First-principles data

| compound | system | method | remark | change in ideal work of separation per segregant atom, Rice-Wang thermodynamic model, segregant at its most favourable site on either fracture surface (negative if embrittling) [eV] |
|---|---|---|---|---|
| Mn-doped Σ9 (221)[1-10] symmetric tilt grain boundary of fcc Cu | one solute per 0.77 nm² of boundary area | RPBE | only its sign in r2SCAN was checked against measurements | 0.08 |